Calculated properties

compound  case  functional  remark  distance between the attacked Si and the leaving C [Å]  r(Si_attacked–Br_molecule) [Å]  interatomic distance between the reacting molecule's Br and the migrating H [Å]  separation between the departing carbon and the hydrogen being transferred [Å]
amorphous organosilicate dielectric (SiCOH) containing one -CH3 group per silicon atom (simulated as Si22C22O33H66)  reaction Si-CH3 + HBr → Si-Br + CH4 of one molecule with one Si-CH3 bond, reactant state with the molecule at one bond selected as typical: 1.84 Å long, 3 O and 1 C on the attacked Si, 3 H and 1 Si on the outgoing C, whose other bonds lie at 109°, 112° and 112° to it  r²SCAN+rVV10  the glass is a bond-switching model  1.84  5.99  1.46  5.32